Simulation summary

- BeCd₄SSe₄ (R3m): DFT-r2SCAN lattice constant a 4.154 Å, lattice constant c 51.74 Å, density 5.196 g/cm³, mean distance to the nearest neighbour 2.493 Å
- Rb₂AuCl (Cmcm), uniaxial strain ∥ [010]: -2.4%: DFT-HSE06 lattice constant a 4.810 Å, lattice constant b 25.69 Å, lattice constant c 4.860 Å, density 4.462 g/cm³, mean distance to the nearest neighbour 3.155 Å, shortest distance from Au to its first shell of neighbours 3.013 Å
- NiCN₂ (P6̄m2), at 16 gigapascals: DFT-PBEsol lattice constant a 2.885 Å, lattice constant c 9.119 Å, density 4.987 g/cm³, mean distance to the nearest neighbour 1.418 Å, shortest distance from C to its first shell of neighbours 1.235 Å, longest distance from C to its first shell of neighbours 1.235 Å
- AlSeF (C2/m): r2SCAN+D3(BJ) (remark: doubtful) lattice constant a 12.76 Å
- Ag₃NbS₂TeSe (Cm), -2% (001) biaxial strain: DFT-r2SCAN lattice constant a 8.245 Å, lattice constant b 8.857 Å, lattice constant c 6.222 Å, density 5.031 g/cm³, mean distance to the nearest neighbour 2.466 Å, shortest distance from Te to its first shell of neighbours 2.731 Å
- SnHgS₂ (P3m1), uniaxial strain ∥ [112̄0]: +1.5%: DFT-HSE06 lattice constant a 3.660 Å, lattice constant c 10.43 Å, density 5.224 g/cm³, mean distance to the nearest neighbour 2.829 Å, shortest distance from Sn to its first shell of neighbours 2.552 Å, longest distance from Sn to its first shell of neighbours 2.578 Å
- CdHOBr (P6₃mc), +4.5% (0001) biaxial strain: DFT-r2SCAN lattice constant a 3.936 Å, lattice constant c 10.07 Å, density 5.146 g/cm³, mean distance to the nearest neighbour 1.773 Å, shortest distance from Cd to its first shell of neighbours 2.353 Å, longest distance from Cd to its first shell of neighbours 2.353 Å
- Li₂BaCaAs₂ (P3̄m1): DFT-HSE06 lattice constant a 4.529 Å, lattice constant c 7.961 Å, density 4.005 g/cm³, mean distance to the nearest neighbour 2.826 Å, mean distance from As to its 3 nearest neighbours 2.632 Å
- YScC (P2/m), uniaxial strain ∥ [010]: +0.8%: DFT-r2SCAN lattice constant a 5.973 Å, lattice constant b 3.519 Å, lattice constant c 6.095 Å, density 3.930 g/cm³, mean distance to the nearest neighbour 2.349 Å, shortest distance from Sc to its first shell of neighbours 2.278 Å
- HfZrSe2Te2 (Cm): r2SCAN+D3(BJ) lattice constant a 14.62 Å, lattice constant b 3.875 Å, lattice constant c 6.709 Å, density 6.714 g/cm³, mean distance to the nearest neighbour 2.740 Å, β of the conventional cell 117.3 °
- OsSi₄P₄ (P1), uniaxial strain ∥ [010]: +1.5%: DFT-r2SCAN lattice constant a 4.953 Å, lattice constant b 5.722 Å, lattice constant c 6.181 Å, density 4.623 g/cm³, mean distance to the nearest neighbour 2.278 Å, shortest distance from P to its first shell of neighbours 2.232 Å
- BiInS3 (P21/m): DFT-r2SCAN lattice constant a 6.600 Å, lattice constant b 3.902 Å, lattice constant c 9.960 Å, density 5.437 g/cm³, mean distance to the nearest neighbour 2.647 Å, β of the conventional cell 90.55 °
- Zn3GaAlS6 (R3m): r2SCAN+D3(BJ) lattice constant a 3.692 Å, lattice constant c 53.37 Å, density 3.837 g/cm³, mean distance to the nearest neighbour 2.297 Å
- MgHf₃N₄ (Pm3̄m): DFT-r2SCAN lattice constant a 4.485 Å, density 11.33 g/cm³, mean distance to the nearest neighbour 2.243 Å, shortest distance from N to its first shell of neighbours 2.243 Å, longest distance from N to its first shell of neighbours 2.243 Å
- NbMoSeTe₃ (P3m1), -3% (0001) biaxial strain: r2SCAN+rVV10 lattice constant a 3.455 Å, lattice constant c 14.03 Å, density 7.446 g/cm³, mean distance to the nearest neighbour 2.676 Å, shortest distance from Nb to its first shell of neighbours 2.575 Å, longest distance from Nb to its first shell of neighbours 2.790 Å
- HgAl₂Se₂ (C2/m): DFT-PBEsol lattice constant a 6.423 Å, lattice constant b 3.712 Å, lattice constant c 11.39 Å, density 5.134 g/cm³, mean distance to the nearest neighbour 2.700 Å, mean distance from Al to its 4 nearest neighbours 2.478 Å
- Hf₂SnS₂Se₄ (P3m1), +3% (0001) biaxial strain: r2SCAN+D3(BJ) lattice constant a 3.841 Å, lattice constant c 18.04 Å, density 6.167 g/cm³, mean distance to the nearest neighbour 2.653 Å, shortest distance from Sn to its first shell of neighbours 2.627 Å, longest distance from Sn to its first shell of neighbours 2.711 Å
- hexagonal BN: r2SCAN+rVV10 lattice constant a 2.501 Å, density 2.333 g/cm³, mean distance to the nearest neighbour 1.444 Å, shortest distance from B to its first shell of neighbours 1.444 Å, longest distance from B to its first shell of neighbours 1.444 Å; vs measured: a = 2.504, c = 6.661 Å (hexagonal (h-BN)), density = 2.2 g/cm³ (hexagonal)
- Pt2Mo-type MoNi₂, -1.5% (001) biaxial strain: DFT-r2SCAN lattice constant a 2.557 Å, lattice constant b 3.580 Å, lattice constant c 7.732 Å, density 10.01 g/cm³, mean distance to the nearest neighbour 2.531 Å, shortest distance from Mo to its first shell of neighbours 2.550 Å
- Al₃NP₂ (P4̄m2), uniaxial strain ∥ [001]: +3%: DFT-r2SCAN lattice constant a 3.592 Å, lattice constant c 15.47 Å, density 2.610 g/cm³, mean distance to the nearest neighbour 2.171 Å, shortest distance from N to its first shell of neighbours 2.022 Å, longest distance from N to its first shell of neighbours 2.026 Å
- Zr2MoSi6 (C222): DFT-r2SCAN lattice constant a 4.850 Å, lattice constant b 8.536 Å, lattice constant c 6.697 Å, density 5.354 g/cm³, mean distance to the nearest neighbour 2.584 Å
- NbRuIrCo (Pmmm), -0.8% (001) biaxial strain: DFT-r2SCAN lattice constant a 3.733 Å, lattice constant b 3.763 Å, lattice constant c 3.883 Å, density 13.55 g/cm³, mean distance to the nearest neighbour 2.650 Å, shortest distance from Nb to its first shell of neighbours 2.650 Å
- Ga₂Al₂As₃Sb (Cmm2): DFT-HSE06 lattice constant a 8.206 Å, lattice constant b 8.212 Å, lattice constant c 5.800 Å, density 4.587 g/cm³, mean distance to the nearest neighbour 2.497 Å, mean distance from As to its 4 nearest neighbours 2.486 Å
- In₂Ga₆Se₇S (P3m1), +1% (0001) biaxial strain: r2SCAN+D3(BJ) lattice constant a 3.831 Å, lattice constant c 32.39 Å, density 4.972 g/cm³, mean distance to the nearest neighbour 2.493 Å, shortest distance from In to its first shell of neighbours 2.600 Å, longest distance from In to its first shell of neighbours 2.610 Å